Formula	Space group	Case	Method	Result	measured
BaY5P4	P-3m1, #164	-	r2SCAN+rVV10	density 4.25 g/cm³; energy above competing phases 43 meV/atom; cohesive energy 5.29 eV/atom; states at Fermi level 0.33 per eV per atom	-
Ba2PbBiO6	C2/m, #12	-	r2SCAN meta-GGA	net magnetic moment 0.00 μB per atom	-
Hf2ReCu	Fm-3m, #225	-	r2SCAN meta-GGA	bulk modulus 177 GPa	-
Mg2TiB6	P6/mmm	-	r2SCAN meta-GGA	volume 9.2 Å³ per atom	-
Li6PdSc2O7	P-1, #2	-	r2SCAN+rVV10	density 3.49 g/cm³; energy above competing phases 27 meV/atom; cohesive energy 5.12 eV/atom	-
B19 MoIr (100) surface	Pmma, #51	-	r2SCAN meta-GGA	work function 4.81 eV	-
C15 KBi2	-	-	r2SCAN meta-GGA	net magnetic moment 0.00 μB per atom	-
CaZr3S6	C2/m	-	r2SCAN+rVV10	volume 22.7 Å³ per atom	-
OsAlP	Aea2	-	HSE06 with spin-orbit coupling	excess of the least direct gap over the band gap with spin-orbit coupling in HSE06 0.25 eV	-
orthorhombic ZnSnN2	Pna21	-	r2SCAN+rVV10	density 6.59 g/cm³; energy above competing phases -107 meV/atom; cohesive energy 3.84 eV/atom	-
Cs2NaAcF6	Fm-3m, #225	-	r2SCAN meta-GGA	computed band gap 7.00 eV	-
HfTe (21-31) surface	P-6m2, #187	-	r2SCAN meta-GGA	surface energy 0.87 J/m²	-
Dy6ReO12	P2_1/c, #14	temperature: 300	Boltzmann equation in r2SCAN	mean width of the phonons, as a share of their frequency, in r2SCAN at 300 K 3.9 %; share of the lattice thermal conductivity that is tunnelling between modes at 300 K by the Boltzmann equation in r2SCAN 50.03 %	-
HgGa2O4	Fd-3m	-	HSE06 hybrid DFT	computed least direct gap 2.20 eV	-
Mg3CdSb8	P1, #1	-	HSE06 hybrid DFT	computed band gap 1.46 eV	-
NaNbO3	Pc	-	DD-r2SCANH with spin-orbit coupling	computed band gap 4.79 eV	NaNbO3 (Pbcm): band gap 3.4 eV (photoconductivity)